[DFT (PBEsol)] In2B2AsBi3 in C2, #5: bulk modulus K = 59 GPa
[rVV10] TaMnTe4 in P2/m, #10: bulk modulus K = 30 GPa